Computed values

BiZn₂ScO₆ (space group No. 146), neutral antisite Sc on the Zn sublattice (Sc_{Zn}) (site 1 of 2), supercell size: 40 atoms, reference: pure elements
functional: DFT (PBEsol)
E_form: -5.39 eV

PtNi5Al6 (space group Cmmm), (010) surface, 18.5 Å film
functional: DFT-LDA
DOS within ~0.2 eV of E_F: 0.437 states/eV per atom

Rb2KAt3 (space group P-3m1), (11-20) surface, 7.8 Å film
functional: hybrid DFT (HSE06)
computed bandgap energy: 3.48 eV

anti-CdI2-type Ta₂C, Rh dopant on a Ta site (Rh_{Ta}), substituted fraction x = 1/18
functional: DFT (PBEsol)
DOS within ~0.4 eV of E_F: 0.339 states/eV per atom